DFT results

1. GaN, Ge_N, charge 0, spin 1/2, about C1 symmetry, nucleus: Ga with 4 N at 1.93 to 1.95 Å, 4.94 Å from the atom with the most spin: HSE06 (remark: the isotropic part lacks core polarization) ⁶⁹Ga principal hyperfine coupling constant (smallest in magnitude) 21.9 MHz, gallium-69 hyperfine parameter along the principal axis of second-strongest coupling 22.2 MHz, largest-magnitude principal value of the ⁶⁹Ga hyperfine tensor 30.8 MHz